Simulation summary

Formula & Space group & Theory & Computed lowest direct band-gap energy E$_{dir}$ [eV] \\
\hline
Cd$_{3}$S$_{2}$Se & P3m1 & PBE0 & 2.226 \\